r²SCAN+rVV10 predicts that HgMg2Te3 (P3m1) has a ρ of 5.17 g/cm^3, a formation energy with respect to competing phases of 8 meV/atom and a cohesive energy of 2.70 eV atom⁻¹.

r²SCAN+U gives NiKSbO4 (Cm) a ρ of 4.66 g/cm^3 and a formation energy with respect to competing phases of 38 meV/atom.

r²SCAN+rVV10 predicts that layered hexagonal MoMgN2 has a ρ of 6.19 g/cm^3, a cohesive energy of 5.11 eV atom⁻¹ and a Fermi-level density of states of 0.335 per eV per atom.

r2SCAN gives Ag3Li4 (Immm) a ρ of 5.23 g/cm^3, a formation energy with respect to competing phases of 11 meV/atom, a cohesive energy of 2.28 eV atom⁻¹ and a Fermi-level density of states of 0.31 per eV per atom.

r²SCAN+rVV10 gives SnS3 (P21/m) a ρ of 3.66 g/cm^3, a formation energy with respect to competing phases of 182 meV/atom and a cohesive energy of 3.38 eV atom⁻¹.

HSEsol predicts that Pd4KCs7I24 (I-42m) has a ρ of 5.14 g/cm^3 and a formation energy with respect to competing phases of 8 meV/atom.

r2SCAN gives PtScSi2 (Pnma) a ρ of 7.25 g/cm^3, a formation energy with respect to competing phases of 50 meV/atom, a cohesive energy of 5.66 eV atom⁻¹ and a Fermi-level density of states of 0.37 per eV per atom.

r2SCAN predicts that Zr8C3N4 (R-3m) has a ρ of 6.81 g/cm^3, a formation energy with respect to competing phases of 22 meV/atom, a cohesive energy of 7.32 eV atom⁻¹ and a Fermi-level density of states of 0.19 per eV per atom.

r2SCAN gives SnRhLa (P-62m) a ρ of 8.66 g/cm^3, a formation energy with respect to competing phases of -58 meV/atom, a cohesive energy of 5.13 eV atom⁻¹ and a Fermi-level density of states of 0.82 per eV per atom.

r2SCAN predicts that TiNi2Si (Pnma) has a ρ of 6.47 g/cm^3, a formation energy with respect to competing phases of 82 meV/atom, a cohesive energy of 5.33 eV atom⁻¹ and a Fermi-level density of states of 0.52 per eV per atom.

r²SCAN+rVV10 predicts that Sc3SiS2 (C2/m) has a ρ of 3.38 g/cm^3, a formation energy with respect to competing phases of 20 meV/atom, a cohesive energy of 5.66 eV atom⁻¹ and a Fermi-level density of states of 0.28 per eV per atom.

r2SCAN gives TiAs4O12 (Pbcn) a ρ of 3.31 g/cm^3, a formation energy with respect to competing phases of 76 meV/atom and a cohesive energy of 4.49 eV atom⁻¹.

r2SCAN predicts that Ca2Zn(PO4)2 (P-1) has a ρ of 3.31 g/cm^3 and a cohesive energy of 5.47 eV atom⁻¹.

r2SCAN predicts that Nb3V (Fm-3m) has a ρ of 7.95 g/cm^3, a formation energy with respect to competing phases of 57 meV/atom, a cohesive energy of 5.96 eV atom⁻¹ and a Fermi-level density of states of 0.90 per eV per atom.

r2SCAN predicts that Sr4V3O10 (I4/mmm) has a ρ of 5.37 g/cm^3, a formation energy with respect to competing phases of 0 meV/atom and a cohesive energy of 5.96 eV atom⁻¹.

r²SCAN+rVV10 predicts that TaLaO4 (P2/c) has a ρ of 7.77 g/cm^3, a formation energy with respect to competing phases of 6 meV/atom and a cohesive energy of 7.53 eV atom⁻¹.

r²SCAN+rVV10 predicts that RuZrH3 (Cmcm) has a ρ of 7.42 g/cm^3, a formation energy with respect to competing phases of -72 meV/atom, a cohesive energy of 4.40 eV atom⁻¹ and a Fermi-level density of states of 0.21 per eV per atom.

r²SCAN+rVV10 gives spinel Ga2MnO4 a ρ of 5.75 g/cm^3, a formation energy with respect to competing phases of -41 meV/atom and a cohesive energy of 5.12 eV atom⁻¹.

r2SCAN predicts that Cu4TiTe4 (P-43m) has a ρ of 6.30 g/cm^3, a formation energy with respect to competing phases of 13 meV/atom and a cohesive energy of 3.60 eV atom⁻¹.

r²SCAN+U gives LaCu3Cr4O12 (Im-3) a ρ of 6.18 g/cm^3 and a formation energy with respect to competing phases of -19 meV/atom.

r²SCAN+rVV10 gives C14 Cr2Ta a ρ of 11.62 g/cm^3, a formation energy with respect to competing phases of 57 meV/atom, a cohesive energy of 5.22 eV atom⁻¹ and a Fermi-level density of states of 0.76 per eV per atom. Experiment gives Cr2Ta (P63/mmc) a density of 11.2 g/cm³ (C14).

r²SCAN+rVV10 gives Nb2CS MAX phase a ρ of 6.96 g/cm^3, a formation energy with respect to competing phases of 1 meV/atom, a cohesive energy of 7.06 eV atom⁻¹ and a Fermi-level density of states of 0.42 per eV per atom.

r2SCAN gives GaDy2Si (Amm2) a ρ of 7.79 g/cm^3, a formation energy with respect to competing phases of -18 meV/atom and a Fermi-level density of states of 0.34 per eV per atom.

r2SCAN gives GaFe3Si2 (P4/mmm) a ρ of 7.65 g/cm^3, a formation energy with respect to competing phases of 80 meV/atom, a cohesive energy of 4.51 eV atom⁻¹ and a Fermi-level density of states of 0.39 per eV per atom.